| Crystal | Symmetry | Case | Theory | Remark | Result |
|---|---|---|---|---|---|
| NbMo(100) surface | P4/nmm, No. 129 | film thickness 6.8 Å | HSE06 | - | theoretical band gap 0.00 eV |
| Mg4Pd2Sn5 | P2/m, No. 10 | neutral interstitial Mg (Mg_{i}), supercell size: 33 atoms | HSE06 | - | density of states within about 0.4 eV of the Fermi level 0.329 states/eV per atom |
| Y3Ag8(001) surface | C2/m, No. 12 | film thickness 10.9 Å | HSE06 | doubtful: it includes the strain energy of another functional's geometry | surface energy 1.14 J/m2 |
| La2AlSi | P21/m | (110) surface, 10.0 Å film | HISS | - | density of states within about 0.2 eV of the Fermi level 0.441 states/eV per atom |